Q: What does HSE06 give for VRh (P4/mmm)?
A: The density of states within about 0.2 eV of the Fermi level is 0.774 states/eV per atom and the mean Fermi velocity is 5.996 10⁵ m/s.

Task: estimate the LDA result for TiSnS2Se2 (C2/m, #12) (+1.6% biaxial strain in the (100) plane).
Answer: density of states within about 0.2 eV of the Fermi level 0.271 states/eV per atom

Q: What does SevenNet-l3i5 (machine-learned potential) give for ScPt6Bi (P4/mmm, #123)?
A: The formation energy is -0.55 eV per atom.

Task: estimate the r2SCAN result for Ti3ZrC3 (Cmcm) (on the lattice of Ti3VC3).
Answer: elastic Debye temperature 788.8 K

Q: What does rVV10 give for K2PdHg2Cl8 (C2/m, #12)?
A: The formation energy is -1.20 eV per atom.

Q: What does PBEsol+DMFT give for CaCrF5 (Immm, #71)?
A: The largest lasting moment of a d shell in the paramagnet is 2.930 μB and the largest instantaneous moment of a d shell is 3.012 μB.

Q: What does SevenNet-0 (machine-learned potential) give for Hg3Mn3Se2Te4 (P3m1, #156)?
A: The shear modulus (Hill average) is 7.15 GPa, the Young's modulus (Hill average) is 20.19 GPa, the elastic constant C11 is 45.80 GPa, the elastic constant C12 is 33.19 GPa, the elastic constant C13 is 31.60 GPa and the elastic constant C33 is 58.73 GPa.

Q: What does HSE06 give for MnCoNi14 (Amm2, #38)?
A: The density of states within about 0.4 eV of the Fermi level is 0.316 states/eV per atom, the spin polarisation near the Fermi level is -26.81 % and the largest spin moment on one atom is 3.834 μB.

Task: estimate the r2SCAN result for SrAl2SnO6 (P4/mmm).
Answer: density of states within about 0.2 eV of the Fermi level 0.159 states/eV per atom

Task: estimate the r2SCAN result for Cu9InSn2 (P-6m2, #187).
Answer: computed band gap 0.00 eV

Q: What does evGW@r²SCAN give for Zn2LaBiO6 (R-3) (+5.4% shear strain between [11-20] and [1-100])?
A: The computed smallest direct gap is 4.434 eV.

Q: What does LDA give for ZrTi4Se10 (P-3m1, #164) (at 2 GPa)?
A: The density of states within about 0.4 eV of the Fermi level is 0.381 states/eV per atom.